{"compound": "O2 on the molybdenum (110) surface at an oxygen coverage of 3/8 monolayer (oxygen placed next to the pair)", "method": "BEEF-vdW (VASP)", "O2 dissociation barrier [eV]": 0.00, "O2 dissociative adsorption energy [eV]": -6.61, "work function before O2 arrives [eV]": 5.38}
{"compound": "O2 on 1 ML Ru/Re(0001) at an oxygen coverage of 1/4 ML", "method": "the mean of r2SCAN and BEEF-vdW", "O2 dissociation barrier [eV]": 0.00, "O2 dissociative adsorption energy [eV]": -4.15, "work function before O2 arrives [eV]": 5.02}
{"compound": "O2 on Al(111), with oxygen at 1/2 ML", "method": "the mean of r2SCAN and BEEF-vdW", "O2 dissociation barrier [eV]": 0.00, "O2 dissociative adsorption energy [eV]": -10.09, "work function before O2 arrives [eV]": 4.18}
{"compound": "O2 on O-covered Co(0001) (θ_O = 1/2 ML)", "method": "BEEF-vdW (VASP)", "O2 dissociation barrier [eV]": 0.44, "O2 dissociative adsorption energy [eV]": -1.71, "work function before O2 arrives [eV]": 6.56}
{"compound": "O2 on Ru(0001) at +2% strain, with oxygen at 1/2 ML", "method": "HSE06 (VASP)", "O2 dissociation barrier [eV]": 0.27, "O2 dissociative adsorption energy [eV]": -3.53, "work function before O2 arrives [eV]": 5.95}
{"compound": "O2 on clean Ir(111)", "method": "HSE06 (VASP)", "O2 dissociation barrier [eV]": 0.05, "O2 dissociative adsorption energy [eV]": -3.07, "work function before O2 arrives [eV]": 5.43}
{"compound": "O2 on strained Pt(111) (ε = +3%) with 3/4 ML O*", "method": "BEEF-vdW (Quantum ESPRESSO)", "O2 dissociation barrier [eV]": 1.34, "O2 dissociative adsorption energy [eV]": 0.30, "work function before O2 arrives [eV]": 6.74}
{"compound": "O2 on O-covered Re(0001) (θ_O = 1/4 ML)", "method": "the mean of r2SCAN and BEEF-vdW", "O2 dissociation barrier [eV]": 0.00, "O2 dissociative adsorption energy [eV]": -6.50, "work function before O2 arrives [eV]": 5.23}
{"compound": "O2 on 1 ML Pt/Ir(111) (clean surface)", "method": "r2SCAN (VASP)", "O2 dissociation barrier [eV]": 0.37, "O2 dissociative adsorption energy [eV]": -1.36, "work function before O2 arrives [eV]": 5.60}
{"compound": "O2 on Rh(111) at -2% strain, with oxygen at 3/4 ML", "method": "the mean of r2SCAN and BEEF-vdW", "O2 dissociation barrier [eV]": 1.08, "O2 dissociative adsorption energy [eV]": -0.24, "work function before O2 arrives [eV]": 6.75}
{"compound": "O2 on a monolayer of Rh on Ru(0001), with oxygen at 1/4 ML", "method": "BEEF-vdW (VASP, free layers: 2, k points: 12, layers: 4)", "O2 dissociation barrier [eV]": 0.00, "O2 dissociative adsorption energy [eV]": -1.94, "work function before O2 arrives [eV]": 5.85}
{"compound": "O2 on a monolayer of Pd on Ru(0001), with oxygen at 1/4 ML", "method": "the mean of r2SCAN and BEEF-vdW", "O2 dissociation barrier [eV]": 1.06, "O2 dissociative adsorption energy [eV]": 0.15, "work function before O2 arrives [eV]": 6.12}
{"compound": "O2 on 1 ML Rh/Pt(111) (clean surface)", "method": "r2SCAN (VASP, free layers: 2, k points: 12, layers: 4)", "O2 dissociation barrier [eV]": 0.00, "O2 dissociative adsorption energy [eV]": -5.07, "work function before O2 arrives [eV]": 5.19}
{"compound": "O2 on a monolayer of Rh on Ir(111), bare", "method": "BEEF-vdW (Quantum ESPRESSO, free layers: 2, k points: 12, layers: 4)", "O2 dissociation barrier [eV]": 0.00, "O2 dissociative adsorption energy [eV]": -3.51}
{"compound": "O2 on Os(0001) with 3/8 ML of preadsorbed O away from the pair", "method": "r2SCAN (VASP)", "O2 dissociation barrier [eV]": 0.00, "O2 dissociative adsorption energy [eV]": -3.82, "work function before O2 arrives [eV]": 5.49}
{"compound": "O2 on O-covered Ta(110) (θ_O = 1/2 ML)", "method": "the mean of r2SCAN and BEEF-vdW", "O2 dissociation barrier [eV]": 0.00, "O2 dissociative adsorption energy [eV]": -8.49, "work function before O2 arrives [eV]": 4.95}